Simulation summary

crystal	space group	system	functional	remark	heat of formation [eV atom⁻¹]
ZnSiN2	P-6m2	-	optB86b-vdW	-	0.3
Nb2WMo2	R-3m	-	PET-OMAD-S (machine-learned potential)	-	-0.1
ScAl5N6	P3m1	-	LDA	doubtful: it includes the strain energy of another functional's geometry	-1.7
tetragonal BaPd2As2	I4/mmm, #139	initial space group C2/m	GGA-PBE	-	-0.8
trigonal SbBN2	P3m1, #156	-	rev-vdW-DF2	-	0.4
trigonal InGaAs2	P3m1, #156	-	GGA-PBE	-	-0.3
LiWRu2	Fm-3m	-	MACE-MPA-0 (machine-learned potential)	-	-0.1
Cu6AlSn	Pmm2	-	SevenNet-l3i5 (machine-learned potential)	-	-0.1
LaReFe9Co2	Imm2	-	GGA-PBE	-	0.0
hexagonal NiCd	P-6m2, #187	-	GGA-PBE	doubtful: it includes the strain energy of another functional's geometry	0.2
monoclinic KNaH2Te2	Pm, #6	-	MACE-MPA-0 (machine-learned potential)	-	-0.5
TaNbO5	Pmn21	-	GGA-PBEsol	-	-2.8
tetragonal Ba3Sn2	P43212, #96	-	PBE+D3	doubtful: it includes the strain energy of another functional's geometry	-0.8
NiSn8Sb	C222	-	GGA-PBE	-	0.0
monoclinic GaAlAs2	Cm, #8	chemically ordered, P1	PET-MAD-S 1.6+D3(BJ) (machine-learned potential)	-	-0.5
WMoN2	P3m1	-	revTPSS	doubtful: it includes the strain energy of another functional's geometry	-0.4
Al3In	I4/mmm	-	PET-OMat-S (machine-learned potential)	-	0.1
monoclinic HfZrNb2O8	Pm, #6	-	GGA-PBE	-	-2.9
hexagonal Ca2AgAuP2	P-6m2, #187	-	PET-OMat-S (machine-learned potential)	-	-0.8
tetragonal In2GaSb3	I-4m2, #119	-	revPBE+D3	-	-0.2
Bi2FeAlO6	P4/mmm	-	LAK	doubtful: it includes the strain energy of another functional's geometry	-1.7
MnCoB	Pnma	-	LDA	not the ground state; doubtful: it includes the strain energy of another functional's geometry	-0.3
IrCu	Cmmm	-	r²SCAN	-	0.2
tetragonal HfRuPdSi2	I-4m2, #119	-	PET-OMat-S (machine-learned potential)	-	-0.7